SbAs (R3m) by vdW-DF2 => energy of formation 0.00 eV per atom
K2AgSb3O9 (Pn-3), W on Sb's site, in the growth that favours it most by r2SCAN with HSE06 band edges (remark: further charges may be stable) => formation energy with Fermi level at valence band top (charge +1) -0.68 eV, formation energy with Fermi level at valence band top (charge 0) 1.64 eV
rhombohedral BaTiO3, interstitial Ba, in the growth limit that most favours this defect by r2SCAN with HSE06 band edges => formation energy with Fermi level at valence band top (charge +2) 2.06 eV, formation energy with Fermi level at valence band top (charge +1) 5.61 eV
AuBe5-type UPt5 by r²SCAN => mean Bader basin volume (U) 17.9 Å³, mean Bader basin volume (Pt) 17.3 Å³
Sr3YIrO6 (R-3c, rhombohedral), 193Ir Mössbauer effect by r²SCAN => quadrupole splitting (Ir) 0.84 mm/s, field gradient Vzz (Ir) 5.46 ×10²¹ V/m², field gradient's asymmetry (Ir) 0.00
Mg2IrGe (P63/mmc, hexagonal) by r²SCAN => field gradient Vzz (Ir) -7.08 ×10²¹ V/m², field gradient's asymmetry (Ir) 0.00
KMn3AlO8 (Cm) by r2SCAN+U => Curie Weiss temperature 18 K, fastest magnon speed 2.3 km/s
rock-salt AgBr (Fm-3m, cubic), using the r²SCAN-relaxed structure by G0W0@r2SCAN => calculated band gap 2.61 eV [experimental value: band gap 2.68 eV (NaCl structure, indirect, at low temperature)]
Na6OsO6(O2) (P-1, triclinic) by r²SCAN => mean Bader charge (Na) 0.88 e, mean Bader charge (Os) 2.92 e, mean Bader charge (O) -1.03 e
Co4Ni (I4/m, tetragonal) by r2SCAN + spin-orbit coupling => orbital moments (spins along a, Ni) 0.040 μB
LaCo2Zn (Pmma, orthorhombic) by r2SCAN + spin-orbit coupling => orbital moments (spins along a, La) -0.008 μB, orbital moments (spins along b, La) -0.013 μB
ZnIn2SnP4 (I-42m, tetragonal), Sn vacancy by HSE06 => transition level above valence band (+2/0) 0.44 eV, transition level below conduction band (+2/0) 1.02 eV
BaCrTeO6 (C2) by r²SCAN => rms displacement at 298 K (Ba, a) 0.103 Å, rms displacement at 298 K (Ba, b) 0.105 Å, rms displacement at 298 K (Ba, c) 0.079 Å, rms displacement at 298 K (Cr, a) 0.076 Å, rms displacement at 298 K (Cr, b) 0.067 Å, rms displacement at 298 K (Cr, c) 0.086 Å
ErAu2 contact on β-Ga2O3(-201) by r²SCAN => interface energy -0.62 J/m²
VNi6Ir2 (C2/m) by r2SCAN + spin-orbit coupling => orbital moments (spins along [201], Ir) 0.057 μB, orbital moments (spins along [0.03 0 1], V) 0.003 μB, orbital moments (spins along [0.03 0 1], Ir) 0.069 μB
Sr5Bi2OS (P4/mmm, tetragonal), n-type conduction by HSE06 + spin-orbit coupling => highest power factor over relaxation time (with a coefficient of at least 100 microvolt per K, 300 K) 4.3 ×10¹⁰ W/(m K² s), highest power factor over relaxation time (with a coefficient of at least 100 microvolt per K, 600 K) 12 ×10¹⁰ W/(m K² s), highest power factor over relaxation time (with a coefficient of at least 100 microvolt per K, 900 K) 33 ×10¹⁰ W/(m K² s)
Pd12Cu6Au (R-3, rhombohedral), 197Au Mössbauer effect by r²SCAN => quadrupole splitting (Au) -0.17 mm/s, field gradient Vzz (Au) -1.61 ×10²¹ V/m², field gradient's asymmetry (Au) 0.00
Sr6Pd3Au (P21/m, monoclinic) by r²SCAN => field gradient Vzz (Au) -14.8 ×10²¹ V/m², field gradient's asymmetry (Au) 0.01, quadrupole coupling size (Au) 196 MHz, highest NQR line (Au) 97.9 MHz
MgMo2O7 (P21/c, monoclinic), positive charge carriers (holes) by HSE06 + spin-orbit coupling (remark: The holes are so heavy that they may hop rather than move in bands, which the calculation assumes) => highest power factor over relaxation time (300 K) 5.6 ×10¹⁰ W/(m K² s)
ScCo4Al8 (I4/mmm, tetragonal) by r²SCAN => mean Bader basin volume (Sc) 11.3 Å³, mean Bader basin volume (Co) 22.3 Å³, mean Bader basin volume (Al) 9.6 Å³
ScTi2 (Pmmn, orthorhombic) by r²SCAN => electrons outside the atoms per formula unit 0.06
BaLa2In2S7 (Pbam, orthorhombic), n-type conduction by r2SCAN + spin-orbit coupling => highest power factor over relaxation time (300 K) 2.6 ×10¹⁰ W/(m K² s)
CeIrGe3 (I4mm), 193Ir Mössbauer spectrum by r²SCAN => isomer shift against Ir metal (Ir) 0.07 mm/s, quadrupole splitting (Ir) -1.70 mm/s, field gradient Vzz (Ir) -11.0 ×10²¹ V/m², field gradient's asymmetry (Ir) 0.00
tetragonal LaNbO4, Cl replacing O by r2SCAN with HSE06 band edges (remark: further charges may be stable) => classical barrier to nonradiative capture (hole capture at charge 0) 2.71 eV